{"compound": "Mg8Ir2Sn", "space_group": "#71", "method": "r2SCAN", "unscreened Drude plasma energy [eV]": 3.85, "smallest principal value of unscreened ħω_p [eV]": 3.12, "lowest bulk plasmon energy [eV]": 13.34, "localized surface plasmon resonance quality factor −ε1/ε2 at 633 nm": 0.20, "fraction of incident sunlight absorbed by an opaque specimen [%]": 37, "VLT (10 nm film) [%]": 24}
{"compound": "Sc2GaSi", "space_group": "#11", "method": "r2SCAN", "imaginary part of the interband dielectric function at 0.5 eV": 28, "imaginary part of the interband dielectric function at 0.75 eV": 31, "imaginary part of the interband dielectric function at 1 eV": 19, "imaginary part of the interband dielectric function at 1.25 eV": 14, "imaginary part of the interband dielectric function at 1.5 eV": 14, "imaginary part of the interband dielectric function at 2 eV": 13}
{"compound": "C10H8CuN2O6PV", "space_group": "P-1", "method": "HSE06", "maximum absolute local magnetic moment on Cu (atomic-sphere integration) [μ_B]": 0.75}
{"compound": "Ti2CoRhAs2", "space_group": "Pm", "method": "r2SCAN", "elastic constant C44 [GPa]": 74.0, "elastic constant C55 [GPa]": 72.9, "elastic constant C66 [GPa]": 79.1, "elastic constant C15 [GPa]": -12.0, "elastic constant C25 [GPa]": 13.4, "elastic constant C35 [GPa]": 1.1}
{"compound": "Ag2ZnIn2S5", "space_group": "#8", "method": "r2SCAN", "number of electrons in occupied 4d states per Ag atom": 9.8, "occupied Ag 4d band centre relative to the VBM [eV]": -3.19, "number of electrons in occupied 3d states per Zn atom": 10, "occupied Zn 3d band centre relative to the VBM [eV]": -7.01, "number of electrons in occupied 5s states per In atom": 0.9, "occupied In 5s band centre relative to the VBM [eV]": -7.14}
{"compound": "Sr3LaAl3TaO12", "space_group": "#65", "method": "r2SCAN", "EFG Vzz (La) [×10²¹ V/m²]": -4.81, "quadrupole asymmetry parameter for lanthanum": 0.72, "magnitude of CQ(La) [MHz]": 24.0, "highest-frequency La NQR line [MHz]": 4.85, "EFG Vzz (Ta) [×10²¹ V/m²]": 5.74, "quadrupole asymmetry parameter for tantalum": 0.61}
{"compound": "Sc2Au3", "space_group": "#139", "method": "r2SCAN", "ratio of absorption cross-section to particle volume for a small sphere suspended in water at wavelengths of 400 to 700 nm [μm²/μm³]": 15, "ratio of absorption cross-section to particle volume for a small sphere suspended in water at wavelengths of 700 to 1350 nm [μm²/μm³]": 8.9}
{"compound": "Na2TlPSe4", "space_group": "#114", "method": "r2SCAN+rVV10", "mean Bader atomic volume of sodium [Å3]": 9.8, "mean Bader atomic volume of thallium [Å3]": 29.9, "mean Bader atomic volume of phosphorus [Å3]": 14.8, "mean Bader atomic volume of selenium [Å3]": 34.7}
{"compound": "Y3Ga4Ge2", "space_group": "#189", "method": "r2SCAN", "g(EF) [per eV per atom]": 0.38}
{"compound": "C15H16O4S", "space_group": "#2", "method": "r2SCAN+rVV10", "atomic volume [A^3/atom]": 9.2}
{"compound": "Cs2TlGaF6", "space_group": "#225", "method": "r2SCAN shifted to the HSE06 gap", "n∞": 1.62, "ion-clamped dielectric constant": 2.62, "real refractive index (589 nm)": 1.64, "constringence": 47, "photon energy at which the direct absorption coefficient reaches 1 μm⁻¹ [eV]": 6.63, "computed energy difference ΔE (absorption onset minus band gap) [eV]": 0.47}
{"compound": "Na2U2SnSe6", "space_group": "#12", "method": "HSE06", "computed lowest direct bandgap [eV]": 1.81}
{"compound": "Nb14MoRu", "space_group": "#65", "method": "r2SCAN", "imaginary part of the interband dielectric function at 0.5 eV": 110, "imaginary part of the interband dielectric function at 0.75 eV": 52, "imaginary part of the interband dielectric function at 1 eV": 32, "imaginary part of the interband dielectric function at 1.25 eV": 29, "imaginary part of the interband dielectric function at 1.5 eV": 27, "imaginary part of the interband dielectric function at 2 eV": 26}
{"compound": "Pa4AmO10", "space_group": "R-3m", "method": "r2SCAN", "intraband plasma frequency [eV]": 1.38, "Fermi velocity vF (rms) [×10⁵ m/s]": 1.46, "ρ·λ [×10⁻¹⁶ Ω m²]": 43.2, "minimum plasma energy ħω_p [eV]": 0.36, "largest principal value of ωp [eV]": 1.68, "resistivity–mean free path product along the best axis [×10⁻¹⁶ Ω m²]": 30.0}
{"compound": "CsPa(PO4)2", "space_group": "P-3", "method": "r2SCAN", "computed E_gap [eV]": 2.95}
{"compound": "Rh4SnGe3", "space_group": "#6", "method": "r2SCAN", "heat of formation [eV atom⁻¹]": -0.51}